At the DD-PBE0 on HSE06 geometries level, the Ag$_\text{i}$ defect in quartz (SiO$_2$) [P3$_2$21] (charge 0, spin 1/2, about C2 symmetry, nucleus: Ag with 4 O at 2.36 to 2.58 Å and 1 Si at 2.46 Å, part of the defect and with the most spin) (remark: transition-metal guests' couplings missed their lab check; this charge is never the stable one; the orbital term is left out, and may be large) shows an axial component b of the ¹⁰⁷Ag hyperfine tensor (A$_∥$ = A$_{iso}$ + 2b) of -8.99 MHz.